{"compound": "a-In–Ga–Zn–O with cation ratio In:Ga:Zn = 5:1:6", "system": "Ga atom (bonded to 5 O; 3.13 Å from the defect) at interstitial H (charge -1; as H on metal; nearest metals In at 1.8 Å, In at 1.9 Å, In at 2.8 Å, Ga at 3.1 Å and In at 3.5 Å)", "method": "HSE06 on r2SCAN geometries", "remark": "such values missed their lab check; a learned potential made the glass; usually not the lowest form at this charge; includes a lasting rearrangement of the glass", "quadrupole coupling C_Q of ⁷¹Ga [MHz]": -9.2}
{"compound": "amorphous In-Ga-O with In:Ga = 1:2", "system": "Ga atom (bonded to 4 O; 3.39 Å from the defect) at interstitial H (charge -1; as H on metal; nearest metals Ga at 1.7 Å, In at 1.9 Å, Ga at 3.0 Å, Ga at 3.3 Å and In at 3.3 Å)", "method": "LAK on r2SCAN geometries", "remark": "such values missed their lab check; a learned potential made the glass; usually not the lowest form at this charge", "quadrupole coupling C_Q of ⁷¹Ga [MHz]": 18.1}
{"compound": "amorphous In-Ga-O with In:Ga = 1:1", "system": "Ga atom (bonded to 4 O; 3.94 Å from the defect) at interstitial H (charge -1; as a hydroxyl; nearest metals In at 2.4 Å, Ga at 2.6 Å, In at 2.8 Å, Ga at 3.1 Å and Ga at 3.3 Å)", "method": "LAK on r2SCAN geometries", "remark": "such values missed their lab check; a learned potential made the glass; metals trap two of the electrons, and in HSE06 such forms are almost never as stable as charge +1", "quadrupole coupling C_Q of ⁷¹Ga [MHz]": 19.0}
{"compound": "amorphous Ga-Zn-O with Ga:Zn = 5:1", "system": "Ga atom (bonded to 4 O; 2.94 Å from the defect) at an O vacancy (charge +2; the missing O was bonded to 3 Ga; nearest metals Ga at 2.2 Å, Ga at 2.3 Å, Ga at 2.4 Å, Ga at 2.9 Å and Ga at 3.3 Å)", "method": "r2SCAN meta-GGA", "remark": "such values missed their lab check; a learned potential made the glass", "quadrupole coupling C_Q of ⁷¹Ga [MHz]": 14.5, "field-gradient asymmetry η": 0.60}
{"compound": "amorphous In-Ga-O with In:Ga = 1:5", "system": "Ga atom (bonded to 4 O at 1.83 to 1.89 Å), defect-free, quenched sample 8", "method": "r2SCAN with semicore states", "remark": "such values missed their lab check; a learned potential made the glass", "quadrupole coupling C_Q of ⁷¹Ga [MHz]": 31.8}
{"compound": "a-In–Ga–Zn–O with cation ratio In:Ga:Zn = 2:3:1", "system": "Ga atom (bonded to 5 O at 1.88 to 2.01 Å), defect-free, quenched sample 8", "method": "LAK on r2SCAN geometries", "remark": "such values missed their lab check; a learned potential made the glass; the sign means little, as η is near 1", "quadrupole coupling C_Q of ⁷¹Ga [MHz]": 10.0}
{"compound": "amorphous Ga-Zn-O with Ga:Zn = 2:1", "system": "Ga atom (bonded to 5 O; 3.50 Å from the defect) at an O vacancy holding one H (charge -1; as H on metal; the missing O was bonded to 2 Ga and 2 Zn; nearest metals Ga at 1.6 Å, Ga at 2.1 Å, Zn at 2.4 Å, Zn at 3.3 Å and Zn at 3.4 Å)", "method": "r2SCAN meta-GGA", "remark": "such values missed their lab check; a learned potential made the glass; metals trap two of the electrons; includes a lasting rearrangement of the glass; the sign means little, as η is near 1", "quadrupole coupling C_Q of ⁷¹Ga [MHz]": -11.3, "field-gradient asymmetry η": 0.96}
{"compound": "a-In–Ga–Zn–O with cation ratio In:Ga:Zn = 1:4:1", "system": "Ga atom (neighbours O at 1.85, 1.95, 1.97 and 2.22 Å; H at 1.57 Å; nearest metal Ga at 3.10 Å; 1.57 Å from the defect) at interstitial H (charge -1; as H on metal; nearest metals Ga at 1.6 Å, Zn at 2.4 Å, Ga at 2.8 Å, Zn at 2.9 Å and Ga at 3.0 Å)", "method": "LAK on r2SCAN geometries", "remark": "such values missed their lab check; a learned potential made the glass; usually not the lowest form at this charge", "quadrupole coupling C_Q of ⁷¹Ga [MHz]": -26.8, "field-gradient asymmetry η": 0.35}
{"compound": "a-In–Ga–Zn–O with cation ratio In:Ga:Zn = 1:3:6", "system": "Ga atom (bonded to 4 O; 3.47 Å from the defect) at interstitial H (charge -1; as a hydroxyl; nearest metals Zn at 2.2 Å, Zn at 2.4 Å, Ga at 2.4 Å, Zn at 2.7 Å and Zn at 2.8 Å)", "method": "r2SCAN meta-GGA", "remark": "such values missed their lab check; a learned potential made the glass; metals trap two of the electrons, and in HSE06 such forms are almost never as stable as charge +1; includes a lasting rearrangement of the glass", "quadrupole coupling C_Q of ⁷¹Ga [MHz]": 15.9, "field-gradient asymmetry η": 0.34}
{"compound": "a-In–Ga–Zn–O with cation ratio In:Ga:Zn = 1:3:2", "system": "Ga atom (bonded to 4 O at 1.83 to 1.88 Å), defect-free, quenched sample 6", "method": "LAK on r2SCAN geometries", "remark": "such values missed their lab check; a learned potential made the glass", "quadrupole coupling C_Q of ⁷¹Ga [MHz]": -17.8}
{"compound": "amorphous InGaZnO4 (cooled at 3 K/ps)", "system": "Ga atom (bonded to 4 O at 1.81 to 1.88 Å) (the highest in coupling of 3 such), defect-free, quenched sample 6", "method": "LAK on r2SCAN geometries", "remark": "such values missed their lab check; a learned potential made the glass", "quadrupole coupling C_Q of ⁷¹Ga [MHz]": 16.4}
{"compound": "amorphous Ga2O3", "system": "Ga atom (bonded to 4 O; 3.48 Å from the defect) at an O vacancy (charge 0; the missing O was bonded to 3 Ga; nearest metals Ga at 1.6 Å, Ga at 1.7 Å, Ga at 1.8 Å, Ga at 3.2 Å and Ga at 3.4 Å)", "method": "LAK on r2SCAN geometries", "remark": "such values missed their lab check; a learned potential made the glass", "quadrupole coupling C_Q of ⁷¹Ga [MHz]": -14.0}
{"compound": "amorphous In-Ga-Zn oxide (In:Ga:Zn = 3:1:2)", "system": "Ga atom (bonded to 4 O; 3.42 Å from the defect) at interstitial H (charge +1; as a hydroxyl; nearest metals Zn at 2.4 Å, Zn at 2.5 Å, Zn at 2.7 Å, Zn at 2.8 Å and Ga at 3.1 Å)", "method": "LAK on r2SCAN geometries", "remark": "such values missed their lab check; a learned potential made the glass", "quadrupole coupling C_Q of ⁷¹Ga [MHz]": 8.3}
{"compound": "amorphous Ga-Zn oxide (Ga:Zn = 1:2)", "system": "Ga atom (bonded to 4 O; 2.17 Å from the defect) at an O vacancy (charge +2; the missing O was bonded to 1 Ga and 2 Zn; nearest metals Zn at 1.9 Å, Ga at 2.2 Å, Zn at 2.6 Å, Ga at 3.2 Å and Ga at 3.9 Å)", "method": "r2SCAN meta-GGA", "remark": "such values missed their lab check; a learned potential made the glass; includes a lasting rearrangement of the glass", "quadrupole coupling C_Q of ⁷¹Ga [MHz]": 21.9, "field-gradient asymmetry η": 0.53}
{"compound": "amorphous In-Ga oxide (In:Ga = 2:1)", "system": "Ga atom (with a share of the trapped electrons; neighbours O at 1.96, 2.00, 2.02 and 2.02 Å; nearest metal In at 2.77 Å; 1.91 Å from the defect) at an O vacancy holding one H (charge -1; as H on metal; the missing O was bonded to 1 In and 2 Ga; nearest metals In at 1.7 Å, Ga at 1.9 Å, Ga at 2.4 Å, In at 3.2 Å and Ga at 3.4 Å)", "method": "LAK on r2SCAN geometries", "remark": "such values missed their lab check; a learned potential made the glass; it may ionize in a larger cell; metals trap two of the electrons, and in HSE06 such forms are almost never as stable as charge +1", "quadrupole coupling C_Q of ⁷¹Ga [MHz]": 11.9, "field-gradient asymmetry η": 0.28}
{"compound": "amorphous Ga-Zn-O with Ga:Zn = 1:1", "system": "Ga atom (bonded to 4 O at 1.83 to 1.88 Å) (the 3rd highest in coupling of 3 such), defect-free, quenched sample 6", "method": "LAK on r2SCAN geometries", "remark": "such values missed their lab check; a learned potential made the glass", "quadrupole coupling C_Q of ⁷¹Ga [MHz]": -17.3}
{"compound": "a-In–Ga–Zn–O with cation ratio In:Ga:Zn = 3:2:1", "system": "Ga atom (with a share of the trapped electrons; neighbours O at 1.89, 1.93 and 1.93 Å; nearest metal Zn at 2.51 Å; 1.71 Å from the defect) at an O vacancy (charge 0; the missing O was bonded to 1 Ga and 3 Zn; nearest metals Zn at 1.6 Å, Ga at 1.7 Å, Zn at 2.3 Å, Zn at 2.5 Å and In at 3.2 Å)", "method": "LAK on r2SCAN geometries", "remark": "such values missed their lab check; a learned potential made the glass", "quadrupole coupling C_Q of ⁷¹Ga [MHz]": -16.4, "field-gradient asymmetry η": 0.42}
{"compound": "a-In–Ga–Zn–O with cation ratio In:Ga:Zn = 3:1:1", "system": "Ga atom (bonded to 4 O; 3.67 Å from the defect) at interstitial H (charge -1; as H on metal; nearest metals Zn at 1.6 Å, In at 2.0 Å, In at 2.7 Å, Ga at 3.1 Å and In at 3.4 Å)", "method": "HSE06 on r2SCAN geometries", "remark": "such values missed their lab check; a learned potential made the glass; usually not the lowest form at this charge", "quadrupole coupling C_Q of ⁷¹Ga [MHz]": -12.1}